Computed values

Task: estimate the DFT-r2SCAN result for F interstitial in 1:3:6 (In:Ga:Zn) amorphous In-Ga-Zn oxide (per-site values, averaged) (remark: a learned potential made the glass; not checked against measurements; a lower hop is often missed; one hop doesn't show how mobile it is).
Answer: minimum hopping barrier Eb of F in charge state -1 0.81 eV

Task: estimate the HSE06 (relaxed in HSE06) result for the V_O+H defect, one H occupying the O vacancy, in amorphous In2O3 (cells of 150 atoms) (per-site values, averaged) (remark: a learned potential made the glass; not checked against measurements; only 5 of 12 sites gave a value; in r2SCAN it would probably ionise first at some sites).
Answer: ΔE‡ of the lowest-barrier hop from H on metal to hydroxyl, defect charge +1 1.10 eV